α-cristobalite SiO2(101) with 4.9 single silanols per nm², O atom (in Cl3H2HfO3Zr; bonded to Zr and Hf) of the adsorbed product of the step Hf-O-H* + ZrCl4 → Hf-O-ZrCl3* + HCl (earlier: HfCl4 binds at O-H and loses Cl as HCl, then H2O replaces the grafted group's Cl with OH, releasing HCl (three times)), coverage 0.61 per nm² by r²SCAN+rVV10 (remark: the product may have lower forms) => interatomic distance between bonded O and Zr atoms 1.95 angstrom, interatomic distance between bonded O and Hf atoms 1.97 angstrom, height z (z = 0 at the top heavy atom of the adsorbate-free surface) 1.7 angstrom
hydroxylated monoclinic ZrO2(-111) surface (4.5 bridging OH/nm²), surface O atom (bonded to Zr, and to Zr of the adsorbate; accepting an H bond from O; 0.3 Å above the adsorbate-free surface's top heavy atom) beside the adsorbed product of the step O-H* + ZrCp(NMe2)3 → O-Zr(C5H5)(NMe2)2* + HNMe2, at a coverage of 0.75/nm² by r²SCAN+rVV10 (remark: the product may have lower forms) => interatomic distance between bonded O and Zr atoms 2.03 angstrom, O–Zr(ads) bond length 1.93 angstrom, H-to-acceptor distance in the hydrogen bond received from oxygen 2.09 angstrom
hexagonal La2O3 (P-3m1), Zr on La's site next to interstitial O, charge -1, C3 but nearly C3v symmetry by HSE06 at r²SCAN's lattice => O–Zr bond length at the defect 1.924 angstrom